Compound  Space group  Functional  Color coordinate L*  CIE 1976 a* coordinate  b* coordinate in CIELAB colour space  CIELAB chroma
ScGa  I41/amd  r2SCAN  74  11  7  13
Zr4TiCo  P4/mcc  r2SCAN  80  2  0.00  2
Ni2Cu2Ga  C2/m, #12  r2SCAN  79  4  3  5
HgSb2  Cmcm, #63  r2SCAN+rVV10  89  -2  -1  2
Pu3Al  Pm-3m, #221  r2SCAN  81  1  -1  1
Ba2YPd4Sn3  P-4m2, #115  r2SCAN  74  -1  6  6
TiAl2  I41/amd  r2SCAN  78  -1  5  5
Y2Rh2Cu  Immm, #71  r2SCAN  76  -1  -2  2
CaYPt4Si4  P4mm  r2SCAN  76  -2  16  16
La3Au2Zn2Si4  Immm, #71  r2SCAN  77  -1  1  2
Ti5NbC5  C2/m, #12  r2SCAN  73  3  2  4
Heusler Co2VGa  -  r2SCAN  85  0.00  1  1